- Ni6Pd2Fe (space group C2/m, #12), (001) surface, 10.8 Å film: PET-OMat-S (machine-learned potential) surface energy 1.8 J/m2
- IrPd3 (space group I4/mmm), (100) surface, 3.9 Å film: HSE06 (remark: doubtful: it includes the strain energy of another functional's geometry) surface energy 1.8 J/m2
- Cr5V3 (space group P4/mmm, #123), (110) surface, 4.0 Å film: r2SCAN+rVV10 surface energy 3.6 J/m2
- TaNbO5 (space group P21/m), (010) surface, 7.7 Å film: SevenNet-l3i5 (machine-learned potential) surface energy 0.6 J/m2
- Pt2Ti (space group Immm, #71), (010) surface, 11.3 Å film: r2SCAN+SOC (remark: doubtful: it includes the strain energy of another functional's geometry) surface energy 2.7 J/m2
- Cu2YMg2Ge2 (space group R-3m, #166), (11-20) surface, 8.4 Å film: PBEsol surface energy 1.2 J/m2
- Mg7In2 (space group P-31m), (11-20) surface, 5.5 Å film: MS0 (remark: doubtful: it includes the strain energy of another functional's geometry) surface energy 0.7 J/m2
- MnTiBa2Se6 (space group P-3m1, #164), (10-10) surface, 6.0 Å film: HSE06 (remark: not the ground state; doubtful: it includes the strain energy of another functional's geometry) surface energy 0.2 J/m2